At the GGA-PBEsol level, a neutral vacancy on the Li sublattice (V(Li)) in stage-1 LiC6 (in-plane strain: -3% biaxial, plane: (0001), cell size: 42 atoms, μ_C at the C-rich limit) shows a formation energy E_f of -0.01 eV.
At the PW91 level, a neutral vacancy on the Sr sublattice (V(Sr)) in tetragonal strontium molybdate (supercell size: 24 atoms, reference: pure elements) shows a formation energy E_f of 11.24 eV.
At the GGA-PBE level, a neutral vacancy on the C sublattice (V(C)) in Hf2TiCN2 [P3m1] (supercell size: 24 atoms, reference: pure elements) shows a formation energy E_f of 1.59 eV.
At the GGA-PBE level, a neutral vacancy on the O sublattice (V(O)) (next to 3 Sn) in CdGa2SnO6 (cadmium gallium tin oxide) [P-3m1] (supercell size: 30 atoms, reference: pure elements) (remark: doubtful: it includes the strain energy of another functional's geometry) shows a formation energy E_f of 3.17 eV.
According to LDA, a neutral Te vacancy in a sheet of Pt2STe (36-atom cell, from the pure elements) (remark: doubtful: a reported test of magnetic order or of stability may not show what is said of it) has a formation energy E_f of 1.34 eV.
According to GGA-PBEsol, a neutral vacancy on the C sublattice (v(C)) in CV2 [P-3m1] (27-site supercell, μ_V at the V-rich limit) has a formation energy E_f of 1.05 eV.
According to PET-OMat-S (machine-learned potential), a neutral Si self-interstitial (Si(i)) in Co2Ni3Si10 (cobalt nickel silicide) [C2/m] (supercell size: 45 atoms, reference: pure elements) has a formation energy E_f of 3.35 eV.
According to GGA-PBE, a neutral P interstitial in Ga2Al3P3As2 [Imm2] (30-atom cell, from the pure elements) has a formation energy E_f of 3.01 eV.
At the AM05 level, a neutral Al-on-Nb antisite defect (Al(Nb)) in aluminum niobate (AlNbO4) [I-4m2] (supercell size: 30 atoms, reference: pure elements) (remark: doubtful: it includes the strain energy of another functional's geometry) shows a formation energy E_f of 3.61 eV.
According to GGA-PBE, a neutral Hf-on-Ge antisite defect (Hf(Ge)) in scheelite-type hafnium germanate (supercell size: 24 atoms, reference: pure elements) has a formation energy E_f of -4.84 eV.
At the r²SCAN level, a neutral I-on-As antisite (site 2 of 2) in Sn6As3I2Cl [C2/m] (36-atom cell, from the pure elements) (remark: doubtful: it includes the strain energy of another functional's geometry) shows a formation energy E_f of 0.55 eV.
According to r²SCAN, a neutral vacancy on the Si sublattice (V(Si)) (site 3 of 5) in ordered Si0.5Ge0.5 [Cm] (30-site supercell, μ_Ge at the Ge-rich limit) (remark: doubtful: it includes the strain energy of another functional's geometry) has a formation energy E_f of 3.42 eV.
At the GGA-PBE level, a neutral Ge-on-C antisite (site 2 of 5) in Si6C5Ge [P1] (24-atom cell, from the pure elements) (remark: doubtful) shows a formation energy E_f of 3.93 eV.
At the LDA level, a neutral W vacancy in WMo3N4 [P-6m2] (32-atom cell, from the pure elements) (remark: doubtful: it includes the strain energy of another functional's geometry) shows a formation energy E_f of 1.49 eV.
According to r²SCAN, a neutral C interstitial (C(i)) in pyrite-type silicon diarsenide [Pa-3] (24-site supercell, μ_As at the As-rich limit) (remark: doubtful: it includes the strain energy of another functional's geometry) has a formation energy E_f of 2.51 eV.
According to GGA-PBEsol, a neutral B interstitial in FeB-type TiSi [Pnma] (32-atom cell, Si-rich) has a formation energy E_f of 1.31 eV.
According to r²SCAN, a neutral Se self-interstitial (Se(i)) in Cu2GaAlSe4 (copper gallium aluminum selenide) [I-4] (supercell size: 40 atoms, reference: pure elements) has a formation energy E_f of 2.33 eV.
According to GGA-PBE, a neutral vacancy on the N sublattice (V(N)) in anti-ReO3 copper nitride (32-site supercell, μ_N at the N-rich limit) (remark: doubtful: it includes the strain energy of another functional's geometry) has a formation energy E_f of 0.18 eV.
According to PET-OMat-S (machine-learned potential), a neutral Si-on-P antisite defect (Si(P)) in pyrite-type silicon diphosphide [Pa-3] (24-site supercell, μ_P at the P-rich limit) has a formation energy E_f of 1.33 eV.
At the GGA-PBE level, a neutral C interstitial in Ti5Se4 [I4/m] (27-atom cell, Ti-rich) shows a formation energy E_f of 1.50 eV.
At the MACE-MPA-0 (machine-learned potential) level, a neutral vacancy on the Ti sublattice (V(Ti)) in ZrTiNbN3 (zirconium titanium niobium nitride) [Imm2] (supercell size: 30 atoms, reference: pure elements) shows a formation energy E_f of 2.57 eV.
According to GGA-PBE, a neutral vacancy on the Ge sublattice (V(Ge)) (site 3 of 3) in ordered Ge0.375Si0.625 [Pmm2] (32-site supercell, μ_Ge at the Ge-rich limit) (remark: doubtful: it includes the strain energy of another functional's geometry) has a formation energy E_f of 3.07 eV.
According to SevenNet-l3i5 (machine-learned potential), a neutral Cu-on-Ti antisite in TiCuAl [P3m1] (27-atom cell, from the pure elements) has a formation energy E_f of 0.16 eV.
According to LDA, a neutral vacancy on the Ge sublattice (V(Ge)) (6-fold site) in SnGe2SeTe2 [P3m1] (supercell size: 24 atoms, reference: pure elements) (remark: doubtful) has a formation energy E_f of 0.63 eV.